First-principles data

BVO4 (space group I-4)
functional: PBEsol+DMFT
maximum long-time d-shell magnetic moment in the paramagnetic phase: 0.000 μ_B
maximum instantaneous local moment of a d shell: 1.481 μ_B

silver iron oxide (AgFeO2) (space group I-42d, no. 122)
functional: PBEsol+DMFT
maximum long-time d-shell magnetic moment in the paramagnetic phase: 4.654 μ_B
maximum instantaneous local moment of a d shell: 4.686 μ_B